Simulation summary

With hybrid DFT (HSE06), we obtain for tetragonal Ag1 Sc1 Se2 (P4₂/m, tetragonal) a calculated E_gap of 3.29 eV. Calculations on LiCuN (Pmn21) with r2SCAN-L yield an electronic DOS in a window of about ±0.2 eV centered on the Fermi energy of 0.453 states/eV per atom. With DFT (r2SCAN), we obtain for orthorhombic Co5 Ir1 Ni1 (Cmmm, orthorhombic) (remark: doubtful) a ΔE relative to the I4mm configuration of -24.82 meV atom⁻¹. With DFT (r2SCAN), we obtain for Ce2CN2O2 (P-3m1) (on the lattice of Sm2CN2O2) a largest single-site spin moment (m_max) of 0.900 Bohr magnetons. Calculations on tetragonal Ni1 Rh4 Sn3 Sr2 (P4̄m2, tetragonal) with DFT (PBEsol) yield an enthalpy of formation of -0.47 eV/atom. Calculations on tetragonal Al1 Fe1 Sn1 (I4mm, tetragonal) (+2.25% biaxial strain in the (001) plane, other dimensions held) with LAK (remark: doubtful: the cells may be in different spin or electronic states, so their differences needn't come from the stated change) yield a strain energy of -3.095 meV atom⁻¹. With DFT (PBEsol), we obtain for tetragonal Al5 Co1 Nb1 Ti3 (P4mm, tetragonal) (-3% uniaxial strain along [001]) an electronic DOS in a window of about ±0.2 eV centered on the Fermi energy of 0.785 states/eV per atom, a strain energy of 6.537 meV atom⁻¹ and an applied uniaxial stress (σ > 0 for tension) of -3.831 GPa. Calculations on trigonal Te1 Tl2 (P3̄m1, trigonal) with rMS-RPBEl yield a calculated lowest direct band-gap energy E_dir of 0.522 eV. Calculations on rhombohedral Bi2 Mg1 Te4 (R3̄m, rhombohedral) with PET-MAD-S 1.6+D3(BJ) (machine-learned potential) yield a frequency of the lowest Γ-point optical mode (negative values denote imaginary frequencies) of 29.14 cm-1. With hybrid DFT (HSE06), we obtain for orthorhombic Co1 Fe6 Ni4 Pt1 (Amm2, orthorhombic) a calculated E_gap of 0.00 eV. With AM05, we obtain for hexagonal Au1 O2 Y1 (P6₃/mmc, hexagonal) (+1.5% uniaxial strain along [11-20]) a calculated lowest direct band-gap energy E_dir of 2.755 eV. Calculations on orthorhombic C1 N2 O3 Ti12 (Cmm2, orthorhombic) (at 5 GPa) with hybrid DFT (HSE06) yield an electronic DOS in a window of about ±0.4 eV centered on the Fermi energy of 0.360 states/eV per atom.